Simulation summary

With PET-MAD-S 1.6 (machine-learned potential), we obtain for C2HfW (R-3m) (+2.4% equibiaxial strain in (11-20), other strain components zero) a strain energy of 23.78 meV/atom and a ⟨σ_∥⟩ (tension positive) of 13.43 GPa.

Calculations on bismuth antimonate (Cmmm) (uniaxially strained by +1.6% along [010]) with TPSS yield a strain energy of 2.347 meV/atom and a uniaxial normal stress (compression negative) of 3.333 GPa.

With PET-OMat-S (machine-learned potential), we obtain for SrPtAs (P63/mmc) (-2.4% uniaxial strain along [1-100]) a strain energy of 3.000 meV/atom and a uniaxial normal stress (compression negative) of -1.653 GPa.

Calculations on TiW4 (Fmmm) (+0.8% equibiaxial strain in (001)) with PET-OMat-S (machine-learned potential) yield a strain energy of 2.589 meV/atom and a ⟨σ_∥⟩ (tension positive) of 3.130 GPa.

Calculations on F2HfTe (P4/mmm) (+1% equibiaxial strain in (001)) with PBEsol yield a strain energy of 2.920 meV/atom and a ⟨σ_∥⟩ (tension positive) of 2.269 GPa.

With PBE, we obtain for ordered FeGe0.25Si0.75 (R3) (+3% equibiaxial strain in (0001), other strain components zero) a strain energy of 28.80 meV/atom and a ⟨σ_∥⟩ (tension positive) of 12.36 GPa.

With PBEsol, we obtain for rutile stannic oxide (P4_2/mnm) (+1% equibiaxial strain in (001)) a strain energy of 1.896 meV/atom and a ⟨σ_∥⟩ (tension positive) of 2.782 GPa.

With PBEsol, we obtain for Ta (Im-3m) (+1.5% biaxial strain in the (110) plane) (remark: doubtful) a strain energy of 7.282 meV/atom.

With MACE-MPA-0 (machine-learned potential), we obtain for Ti3Co3GeSi2 (P-62m) (+1.6% biaxial strain in the (0001) plane, other dimensions held) a strain energy of 7.686 meV/atom and a ⟨σ_∥⟩ (tension positive) of 5.511 GPa.

Calculations on CaF4Pb (R-3m) (+2% equibiaxial strain in (0001), other strain components zero) with WC yield a strain energy of 6.981 meV/atom and a ⟨σ_∥⟩ (tension positive) of 3.546 GPa.

Calculations on ordered Hf0.5Ti0.5O2 (Pc) (-1.6% equibiaxial strain in (001)) with PET-OMat-S (machine-learned potential) yield a strain energy of 5.892 meV/atom and a ⟨σ_∥⟩ (tension positive) of -5.479 GPa.

Calculations on AlIn4P2Sb3 (R3m) (+1.5% equibiaxial strain in (0001)) with MACE-MPA-0 (machine-learned potential) yield a strain energy of 3.894 meV/atom and a ⟨σ_∥⟩ (tension positive) of 1.346 GPa.

With LDA, we obtain for AlGaNP (Pmm2) (+2% equibiaxial strain in (001), other strain components zero) a strain energy of 9.975 meV/atom and a ⟨σ_∥⟩ (tension positive) of 5.178 GPa.

Calculations on a freestanding sheet of ordered SnS1.5Se0.5 (uniaxially strained by +3% along a shortest lattice vector) with r2SCAN yield a strain energy of 7.192 meV/atom and a uniaxial stress as force per unit width (positive for tension) of 1.896 N/m.

Calculations on theta-Al2O3 (C2/m) (+3% biaxial strain in the (001) plane, other dimensions held) with PET-OMAD-S+D3(BJ) (machine-learned potential) yield a strain energy of 22.00 meV/atom and a ⟨σ_∥⟩ (tension positive) of 12.03 GPa.

With r2SCAN, we obtain for Si11GeN16 (P1) (-1% uniaxial strain along [001]) a strain energy of 1.274 meV/atom and a uniaxial normal stress (compression negative) of -3.585 GPa.